Simulation summary

With r2SCAN, we obtain for a pair of substitutional Mn and Si atoms on the Cu sublattice of copper (Cu) [Fm$\bar{3}$m] (108-site supercell, pair separation 4.40 Å, lattice-site separation 4.37 Å, 2 common host neighbors) a shortest silicon-copper distance of 2.51 Å and a distance of the silicon atom from its nominal lattice position of 0.02 Å.